With r²SCAN molecular dynamics, we obtain for the recoil ejection of SiF from the surface of Si(111) with one Si-Cl bond per outermost atom, of which 2.6 per nm² are converted to Si-F (single trajectory, recoil energy 7.731 eV, whole SiF group kicked along the outward surface normal, 3 Si–Si bonds to the surface, group's Si atom 2.06 Å below the topmost atom, 1.15 nm² cell, 0 K) an E_kin,⊥(SiF) at t = 9.38 fs of 6.81 eV, an E_kin,⊥(SiF) at t = 19.9 fs of 4.70 eV, an E_kin,⊥(SiF) at t = 33.34 fs of 2.69 eV, an E_kin,⊥(SiF) at t = 49.5 fs of 2.04 eV, an E_kin,⊥(SiF) at t = 67.37 fs of 1.65 eV and an E_kin,⊥(SiF) at t = 86.85 fs of 1.32 eV.